When orthorhombic Cu2LiNaS2 (space group Imm2) is calculated with HSE12s, the conduction-band effective mass is 0.23 m_0.
We ran BEEF-vdW on orthorhombic ZrMnCu2S4 (space group Fmm2) and found that its conduction-band effective mass is 1.33 m_0.
When tetragonal MgLiKTe2 (space group I-4m2) is calculated with DFT (LDA), the conduction-band effective mass is 0.20 m_0.
We ran rSCAN on cubic Mg2GeS4 (space group Fd-3m) and found that its conduction-band effective mass is 0.16 m_0.
We ran DFT (LDA) on Mg2ZrO4 (space group Pbam) and found that its conduction-band effective mass is 1.13 m_0.
We ran PBEsol+D3(BJ) on LiBeP (space group R-3m) and found that its conduction-band effective mass is 0.32 m_0.
We ran DFT-HSE06 on SnC5Si2 (space group I-4) and found that its conduction-band effective mass is 0.46 m_0.
When triclinic Al2Au2Se3S (space group P1) is calculated with PBEsol+D3, the conduction-band effective mass is 0.20 m_0.
When tetragonal AgLi2NaI4 (space group I-42m) is calculated with PBEsol+D3(BJ), the conduction-band effective mass is 0.32 m_0.
When SnPb3O6 (space group R3) is calculated with DFT-PBEsol, the conduction-band effective mass is 1.51 m_0.
When trigonal Ag2BaTe2 (space group P-3m1) is calculated with MS2, the conduction-band effective mass is 0.12 m_0.
When triclinic SnCa3Ge2Te6 (space group P1) is calculated with optB88-vdW (remark: doubtful), the conduction-band effective mass is 0.24 m_0.
We ran DFT-PBEsol on monoclinic InAgRb2I4 (space group P2/m) and found that its conduction-band effective mass is 0.42 m_0.
When orthorhombic GaLaOSe2 (space group Pbcm) is calculated with DFT-HSE06, the conduction-band effective mass is 0.50 m_0.
When CaGa2SiP4 (space group I-42m) is calculated with DFT-r2SCAN, the conduction-band effective mass is 0.14 m_0.
When rhombohedral Al5P3AsSb (space group R3m) is calculated with DFT-HSE06, the conduction-band effective mass is 0.33 m_0.